With PBE+D3(BJ), we obtain for a sheet of LaTe3 (Cmcm) (1 layer) (remark: doubtful) a cleaving energy of 0.5 J m-2.
With rev-vdW-DF2, we obtain for a Mo<sub>Nb</sub><sup>0</sup> center in NbMoS<sub>2</sub>Se<sub>2</sub> (P-6m2) (24-atom simulation cell) an electronic DOS in a window of about ±0.4 eV centered on the Fermi energy of 0.458 states/eV per atom.
With r2SCAN, we obtain for Cd<sub>2</sub>TeSe (C222) (-3.6% in-plane biaxial strain, (110)-oriented (pseudocubic {100})) a calculated largest gap near E<sub>F</sub> of 0.937 eV and a calculated energy gap between occupied and unoccupied states of 0.937 eV.
Calculations on ZnPbNP (P3m1) with PBEsol yield a formation enthalpy of 0.3 eV/atom.
With LDA, we obtain for SiGe<sub>3</sub> (Cmcm) a mean atomic volume of 22 Å3/atom.
Calculations on a Ge<sub>N</sub> center (next to 2 Sc and 4 Y) in YSc<sub>3</sub>InN<sub>5</sub> (I4mm) (1 of 25 replaced) with r2SCAN (remark: doubtful: it includes the strain energy of another functional's geometry) yield a ΔE<sub>sub</sub> of 7.6 eV.
With PBEsol, we obtain for CdZnO<sub>2</sub>(11-20) surface (R3m) (3.4-Å-thick slab) a conduction band minimum below the vacuum level of 3.8 eV.
Calculations on PdNiGeSi(110) surface (Pmm2) (4.6-Å-thick slab) with PBE yield an electronic DOS in a window of about ±0.2 eV centered on the Fermi energy of 0.294 states/eV per atom.